Calculated properties

Formula  Space group  Functional  Remark  Formation energy from the elements [eV atom⁻¹]  observed
ordered Al$_{0.5}$Ga$_{0.5}$P  Cm  r2SCAN+D3(BJ)  doubtful: it includes the strain energy of another functional's geometry  -0.4  -
wurtzite AlN  P63mc  PBE+D4  doubtful: it includes the strain energy of another functional's geometry  -1.6  formation enthalpy -76.47 kcal/mol, or -1.658 eV/atom (single crystal, 298.15 K, direct nitridation calorimetry)